DFT results

formula & symmetry & case & functional & remark & result \\
\hline
polar orthorhombic (Pca21) ZrO2 with Al on 12.5% of the cation sites and F on 6.25% of the anion sites & - & no applied stress, random alloy modelled by one Zr28Al4O60F4 SQS, single-domain, axis convention: 1 the longest axis, 3 parallel to P on the fluorite-referenced branch & r2SCAN & not checked against measurements; the polar phase is strongly distorted; a more distorted form of the stress-free polar phase is lower & d33,f (clamped film, along c) -5.86 pm/V \\
clean Ru(0001) compared with amorphous SiO2 with an OH density of 4.1 nm⁻² & - & initial uptake of RuO4 after the inhibitor trimethoxy(propyl)silane (100 Pa; a full layer wherever it stays), at 10 Pa precursor & transition-state theory on r2SCAN+rVV10 (no better than guessing on published processes) & this method missed its lab check on sticking probabilities; first steps on ideal surfaces, not a film's selectivity; one patch of a glass that a learned potential made; the limits are for a further step that takes 1 s or no time; the slab has a lower form; this approach missed its lab check on selectivity; uptake on Ru(0001) may be too high & lower limit of log10 of the uptake-rate ratio Ru(0001)/SiO2 at 150 °C 11.3; lower limit of log10 of the uptake-rate ratio Ru(0001)/SiO2 at 250 °C 10.0; lower limit of log10 of the uptake-rate ratio Ru(0001)/SiO2 at 350 °C 9.1; log10(uptake rate on Ru(0001) / uptake rate on SiO2) at 150 °C, upper limit 23.4; log10(uptake rate on Ru(0001) / uptake rate on SiO2) at 250 °C, upper limit 22.0; log10(uptake rate on Ru(0001) / uptake rate on SiO2) at 350 °C, upper limit 21.1 \\
bare W(110) vs. β-Si3N4(0001) (6.0 nm⁻² OH, 6.0 nm⁻² NH) & - & initial uptake of tetrakis(dimethylamido)hafnium after the inhibitor butanal (100 Pa; a layer with a one-molecule gap in each cell wherever it stays), at 10 Pa precursor & transition-state theory on rev-vdW-DF2//r2SCAN+rVV10 (no better than guessing on published processes) & this method missed its lab check on sticking probabilities; first steps on ideal surfaces, not a film's selectivity; the slab has a lower form; this approach missed its lab check on selectivity; uptake on W(110) may be too high & lg of the uptake rate on W(110) relative to that on hydroxylated Si3N4, at 150 °C -7.2; lg of the uptake rate on W(110) relative to that on hydroxylated Si3N4, at 250 °C -7.9; lg of the uptake rate on W(110) relative to that on hydroxylated Si3N4, at 350 °C -8.0 \\
TiN(001)/m-HfO2(010)/TiN(001) stack & - & O atom (bonded to 3 Hf at 2.01 to 2.25 Å; 2.8 Å from the defect's centre; 3.0 Å into the monoclinic HfO2(010) from the electrode's outer plane) at a Ti vacancy (in the electrode's outer plane) in a stack & PBEsol ΔSCF on r2SCAN geometries & atoms' shifts narrowly missed their lab check; one small model of the interface; the stack has a lower, rebuilt form; the shift's zero is unsure by a few tenths of an eV & BE(O 1s) − mean BE(O 1s in defect-free monoclinic HfO2(010), 3–5.5 Å from the metal) -1.03 eV; initial-state contribution to the O 1s core-level shift relative to the average line 3 to 5.5 Å from the metal in defect-free monoclinic HfO2(010) -1.01 eV; final-state relaxation contribution to the O 1s binding energy shift relative to the average for atoms 3 to 5.5 Å from the metal in pristine monoclinic HfO2(010) -0.02 eV \\
isolated In adatom on an unsupported hBN monolayer & - & - & r2SCAN+rVV10 & such values missed their lab check & charge-state transition level (+/0) referenced to the VBM 1.91 eV; absolute (+1/0) transition level (vacuum level = 0) -4.13 eV \\
amorphous SiO2 with 4.1 OH per nm² & - & bis(ethylcyclopentadienyl)ruthenium adsorbed on a full inhibitor layer of (diethylamino)trimethylsilane (bound by SiMe3(NEt2) + H* → SiC3H9* + C4H11N; 2.8 per nm²), less one molecule per cell,, 1.45 nm² cell, gas at 10 Pa & transition-state theory on ωB97M-V//r2SCAN+rVV10 & not checked against measurements; one patch of a glass that a learned potential made; the slab has a lower form; with estimated vibrations & log10 of the fractional coverage of physisorbed or chemisorbed intact molecules in equilibrium with the gas at 250 °C, not counting reactions -6.2 \\
S/Ni(111) (single adatom) & - & - & RPBE & - & distance to the closest Ni atom at the energetically most favorable site 2.15 angstrom; adatom height at the lowest-energy site, relative to the outermost atom of the clean surface 1.62 angstrom; Bader partial charge at the energetically preferred site -0.49 e; absolute Hirshfeld spin moment of the adatom at its most stable site 0.09 Bohr magnetons; hcp versus fcc hollow energy difference, hcp minus fcc 0.050 eV \\
gaseous Zr(OEt)2 & - & name: diethoxozirconium & ωB97M-V//ωB97X-D3(BJ) & a ground state's spin is unsure; spin-contaminated & weight of Zr-centered 5s orbitals in the vertical-ionization hole orbital 56 %; weight of Zr-centered 4d orbitals in the vertical-ionization hole orbital 37 %; contribution from outside the free atoms' occupied shells to the orbital emptied by vertical ionisation 5 %; r.m.s. radius of the orbital that loses an electron on vertical ionisation 1.8 angstrom \\
gas-phase dissociative ionization e⁻ + Ta(NtBu)(NEt2) → Ta(NEt2)⁺ (rearranged) + NtBu + 2 e⁻ & - & - & PBE0-D3(BJ)//ωB97X-D3(BJ) & not checked against measurements; a ground state's spin is unsure & minimum energy thermochemically required for the reaction at 0 K 11.96 eV \\
low-density amorphous InGaZnO4 (5.53 g/cm³) & - & O atom (bonded to 2 In, 1 Ga and 1 Zn; 3.21 Å from the defect) at an O vacancy (charge 0; the missing O was bonded to 1 In, 1 Ga and 2 Zn; nearest metals In at 1.9 Å, Zn at 2.0 Å, Zn at 2.2 Å, Ga at 2.3 Å and Zn at 3.6 Å) & HSE06 on r2SCAN geometries & such values missed their lab check; a learned potential made the glass & C_Q (e²qQ/h) of ¹⁷O 4.66 MHz \\
tetragonal (P42/nmc) HfO2 with Si on 6.25% of the cation sites and uncompensated vacancies on 1.56% of the O sites & - & stress-free, one quasi-random Hf30Si2O63 cell & r2SCAN+rVV10 & not checked against measurements; the tetragonal cell is distorted, and is tetragonal only on average & shortest cell edge in the pseudocubic setting 5.023 angstrom; intermediate pseudocubic lattice parameter 5.038 angstrom; longest edge of the pseudocubic cell 5.177 angstrom \\
Pt2Si & I4/mmm, No. 139 & oxygen displaced off-center from the platinum lattice site & r2SCAN & - & point-defect relaxation volume from a 216-site supercell calculation -2.8 Å^3; d_min(defect–Si) 1.73 angstrom; Δr(O), displacement of the defect atom from the site centre 0.91 angstrom; Q_Bader(O), defect atom -1.54 e \\
Ta & Im-3m & Sc on Ta's site at the coherent twin boundary on (112), after sliding sideways from the ideal structure & PBEsol on r2SCAN geometries & not checked against measurements; the reference site may not be converged & E_seg at the site nearest the fault plane, negative for binding -0.175 eV \\
silicon nitride wet-etch step in which water, aided by H3PO4, cleaves the Si-N bond of the model cluster Si(NHSiH3)(NH2)2-NHSiH3 in aqueous solution & - & 3 additional explicit water molecules, 1 M etchant, associative mechanism & ωB97M-V/C-PCM//B3LYP-D4 & this method missed its lab check & ΔG_IM4 relative to the sum of the isolated reactants (adduct, T = 25 °C) 13.2 kJ/mol; free energy of intermediate 5 (adduct) at 25 °C with respect to the separated reactants -11.3 kJ/mol; ΔG‡ of the Si-N bond-breaking transition state TS6 with respect to the separated reactants at 25 °C -9.4 kJ/mol; Gibbs free energy change from the separated reactants to the product complex at 25 °C -45.2 kJ/mol \\
planar-constrained hexagonal h-AlN with 4.17% of the cations replaced by Mg and 4.17% by Hf & - & fully relaxed, single Al44Mg2Hf2N48 SQS & r2SCAN+rVV10 & - & mean Bader charge on Al atoms 2.53 e; mean Bader charge on Mg atoms 1.71 e; mean Bader charge on Hf atoms 2.36 e; mean Bader charge on N atoms -2.48 e \\
one added water molecule (whole or as two hydroxyls) in amorphous In-Ga oxide (In:Ga = 2:1) & - & charge 0, as two hydroxyls, with O bonded to In at 2.16 Å, In at 2.20 Å, In at 2.46 Å, and O bonded to Ga at 2.07 Å, Ga at 2.09 Å, In at 2.38 Å & r2SCAN & a learned potential made the glass & harmonic wavenumber of the highest localised defect vibration (host immobilised) 3729 cm-1; average Bader charge of those O atoms -1.27 e \\
t-HfO2 (110) slab in vacuum (P42/nmc, 6 cation layers) & - & indexed with a = 3.6 Å, b = 3.6 Å, c = 5.2 Å, clean slab biaxially strained by +3%, symmetry fixed & r2SCAN+rVV10 & not checked against measurements; keeps its phase only while its symmetry is held; the k-mesh can miss a band edge & mean electron affinity χ of the two faces, referenced to the bulk conduction band minimum 2.93 eV \\
layered hexagonal AlN alloyed with La (8.33% of the cation sublattice), flat layers imposed & - & ε_xx = ε_yy = -1% referred to the wurtzite phase's (0001) plane, one SQS realization, Al44La4N48 & r2SCAN & not checked against measurements & energy difference from the wurtzite film, E − E_film(wurtzite) 498.0 meV per formula unit \\
surface reaction CH3* + O* ⟶ CH2* + OH* on the Mo(111) slab & - & - & harmonic transition-state theory on optB88-vdW//rev-vdW-DF2 & the same calculation in rev-vdW-DF2 missed its lab check on barriers & log10(k_f/s⁻¹) at 200 °C, per site at unit coverages 2.0; log10(k_f/s⁻¹) at 300 °C, per site at unit coverages 3.9; log10(k_f/s⁻¹) at 400 °C, per site at unit coverages 5.2; log₁₀(k_−1/s⁻¹), reverse step, per site with θ = 1 for each reacting adsorbate, T = 300 °C 8.2 \\
NH* on N/Ti-terminated TiN(100) & - & 1.07 nm² of surface per periodic cell & rev-vdW-DF2 & lies above a mixture of thinner and denser layers in rev-vdW-DF2 & work function Φ at 5.6 nm⁻² 4.72 eV; Bader net charge per adsorbed species (mean) at 5.6/nm² -0.74 e \\
MgO & Fm-3m & Cl on O's site, charge +1, atom: O with 6 Mg at 1.94 to 2.13 Å, 4.3 Å from the defect & r2SCAN ΔSCF & such values missed their lab check & E_B(O 1s) − E_B(O 1s, perfect crystal) 0.53 eV; initial-state contribution to the O 1s core-level shift relative to the perfect crystal 0.48 eV; ΔE_B(O 1s) due to final-state effects (vs. the pristine host) 0.05 eV \\
amorphous In-Ga-Zn oxide (In:Ga:Zn = 3:1:2) & - & O atom (bonded to 2 In, 1 Ga and 1 Zn; 2.98 Å from the defect) at interstitial H (charge +1; as a hydroxyl; nearest metals In at 2.6 Å, In at 2.7 Å, Ga at 2.9 Å, In at 3.0 Å and Ga at 3.1 Å) & LAK on r2SCAN geometries & such values missed their lab check; a learned potential made the glass & C_Q (e²qQ/h) of ¹⁷O -2.53 MHz \\
SiHOH adsorbate on Mo3Si(110), Si-terminated & - & - & optB88-vdW//rev-vdW-DF2 & the same calculation in rev-vdW-DF2 missed its lab check; some starts fell apart, so it may be short-lived & E_form (ref. H2O(g), SiH4(g), H2(g)) -1.65 eV \\
appearance of O⁺ from gaseous RuO2(OH) under electron impact (co-products: RuO(OH) + 2 e⁻) & - & - & ωB97M-V//ωB97X-D3(BJ) & not checked against measurements; a ground state's spin is unsure & minimum energy thermochemically required for the reaction at 0 K 18.16 eV \\